* amorphous InGaZnO4, Zn atom (with a share of the trapped electrons; neighbours O at 2.05, 2.16, 2.17 and 2.24 Å; nearest metal Ga at 2.58 Å; 1.93 Å from the defect) at an O vacancy (charge 0; the missing O was bonded to 2 Ga and 1 Zn; nearest metals Ga at 1.3 Å, Zn at 1.9 Å, Ga at 2.5 Å, Ga at 3.1 Å and Zn at 3.4 Å): r²SCAN ΔSCF (remark: not checked against measurements; a learned potential made the glass) Zn 2p core-level binding energy shift relative to the Zn average in the defect-free film -0.44 eV